Computed values

Within r²SCAN, the (0001) surface of hcp Mg (P63/mmc) is found to have a r²SCAN ΔE_ads(H) of -0.13 eV, a r²SCAN ΔE_ads(Cl) of -1.91 eV and an E_ads(H) − E_ads(Cl) (r2SCAN) of 1.78 eV.

The (0001) surface of Fe7Ga3 (R-3m) (slab: large) was studied in r²SCAN, where its r²SCAN ΔE_ads(H) equals -0.44 eV, its ΔE_CH₃* (r2SCAN) equals 0.65 eV and its r2SCAN adsorption energy of H relative to that of CH₃ equals -1.09 eV.